DFT results

Task: estimate the r2SCAN+D3(BJ)-ATM result for Rb3AsS4 (space group I-43m).
Answer: hole eff. mass (directional harmonic avg.) 1.857 m₀

Task: estimate the GGA-PBEsol result for LiInGa4Se8 (space group P-42m).
Answer: hole eff. mass (directional harmonic avg.) 1.121 m₀

Q: What does PBEsol+D3 give for LaFCl2 (space group R3m) (remark: doubtful: it relaxed to a cell whose proportions differ from the given one's by over 8%)?
A: The hole eff. mass (directional harmonic avg.) is 0.931 m₀.

Q: What does r²SCAN give for scandium thallium indium selenide (Sc2TlInSe4) (space group P2/m)?
A: The hole eff. mass (directional harmonic avg.) is 0.226 m₀.

Q: What does r²SCAN give for rubidium tantalum niobium oxide (Rb2TaNbO6) (space group Imm2) (remark: doubtful)?
A: The hole eff. mass (directional harmonic avg.) is 1.656 m₀.

Task: estimate the LDA result for BaCdAsF (space group P4/nmm).
Answer: hole eff. mass (directional harmonic avg.) 0.340 m₀

Task: estimate the r2SCAN+D3(BJ) result for Bi3AsS2Te4 (space group R3m).
Answer: hole eff. mass (directional harmonic avg.) 0.494 m₀

Q: What does r2SCAN+D3(BJ) give for ScBr2I (space group C2/m) ((001) plane strained biaxially by -2.4%)?
A: The hole eff. mass (directional harmonic avg.) is 0.761 m₀, the E(ε) − E(0) is 6.457 meV atom⁻¹ and the mean in-plane stress (negative in compression) is -1.282 GPa.

Q: What does LDA give for H2AlCl5 (space group P1) (remark: doubtful)?
A: The hole eff. mass (directional harmonic avg.) is 6.589 m₀.

Task: estimate the WC result for Ba2SrMoO6 (space group Fm-3m) (remark: doubtful).
Answer: hole eff. mass (directional harmonic avg.) 1.970 m₀

Task: estimate the GGA-PBEsol result for InLaGe2O7 (space group C2/m) (remark: doubtful).
Answer: hole eff. mass (directional harmonic avg.) 2.738 m₀

Q: What does mBEEF give for BiSeI (space group P21/m) ((100) plane strained biaxially by -0.5%)?
A: The hole eff. mass (directional harmonic avg.) is 2.147 m₀.

Q: What does GGA-PBEsol give for KH3Cu2S2O10 (space group C2/m) (remark: doubtful)?
A: The hole eff. mass (directional harmonic avg.) is 3.994 m₀.

Task: estimate the PBEsol+D3(BJ) result for ilmenite-type CaSnO3 ((0001) plane strained biaxially by -1.5%) (remark: doubtful).
Answer: hole eff. mass (directional harmonic avg.) 2.458 m₀

Q: What does rev-vdW-DF2 give for NiN4H6O4 (space group C2/m) (at 4 GPa) (remark: doubtful)?
A: The hole eff. mass (directional harmonic avg.) is 7.599 m₀.

Q: What does rVV10 give for C6H14O5 (space group C2) (at 1.5 GPa) (remark: doubtful)?
A: The hole eff. mass (directional harmonic avg.) is 2.341 m₀.

Q: What does TM give for NaYPo2 (space group R-3m)?
A: The hole eff. mass (directional harmonic avg.) is 0.240 m₀.

Task: estimate the GGA-PBEsol result for BaSrGa2F10 (space group C2) (remark: doubtful).
Answer: hole eff. mass (directional harmonic avg.) 8.803 m₀

Task: estimate the HSE result for HfTiMo2O10 (space group P-1) (+1.6% uniaxial strain along [001]) (remark: doubtful).
Answer: hole eff. mass (directional harmonic avg.) 1.579 m₀

Q: What does rVV10 give for C16H11ITe (space group P1) (remark: doubtful)?
A: The hole eff. mass (directional harmonic avg.) is 3.579 m₀.

Task: estimate the GGA-PBEsol result for tin zirconium oxide (SnZrO3) (space group P4mm) (-0.5% [110] uniaxial strain).
Answer: hole eff. mass (directional harmonic avg.) 0.491 m₀

Q: What does HLE17 give for tin tantalum oxide (Sn2Ta2O7) (space group C2/m)?
A: The hole eff. mass (directional harmonic avg.) is 0.974 m₀.

Task: estimate the rev-vdW-DF2 result for ordered GeS0.5Se0.5 (space group Pmn21).
Answer: hole eff. mass (directional harmonic avg.) 0.305 m₀

Task: estimate the r²SCAN result for C5FeO5 (space group C2/c) (remark: doubtful).
Answer: hole eff. mass (directional harmonic avg.) 6.101 m₀

Q: What does r²SCAN give for In3Al2P3As2 (space group R3m) ((0001) plane strained biaxially by -3.6%, remaining dimensions unchanged)?
A: The hole eff. mass (directional harmonic avg.) is 0.253 m₀, the E(ε) − E(0) is 37.40 meV atom⁻¹ and the mean in-plane stress (negative in compression) is -7.284 GPa.

Q: What does r2SCAN+D3(BJ) give for C4H8N10O8 (space group P-1) (at 4.5 GPa)?
A: The hole eff. mass (directional harmonic avg.) is 3.292 m₀.

Task: estimate the GGA-PBEsol result for cooperite (PtS) (remark: doubtful).
Answer: hole eff. mass (directional harmonic avg.) 0.331 m₀

Q: What does r²SCAN give for C3H12AlN (space group R3m) ((11-20) plane strained biaxially by +3.6%, remaining dimensions unchanged)?
A: The hole eff. mass (directional harmonic avg.) is 3.916 m₀.

Q: What does rev-vdW-DF2 give for NbOI3 (space group C2)?
A: The hole eff. mass (directional harmonic avg.) is 0.884 m₀.

Task: estimate the r²SCAN result for Ruddlesden-Popper Sr2TiO4 (+3% shear, axes [110] and [001]) (remark: doubtful).
Answer: hole eff. mass (directional harmonic avg.) 1.513 m₀

Task: estimate the GGA-PBEsol result for AgHf2N3 (space group P-3m1).
Answer: hole eff. mass (directional harmonic avg.) 0.944 m₀

Task: estimate the LAK result for barium aluminum niobium oxide (Ba2AlNbO6) (space group Fm-3m) (remark: doubtful).
Answer: hole eff. mass (directional harmonic avg.) 1.273 m₀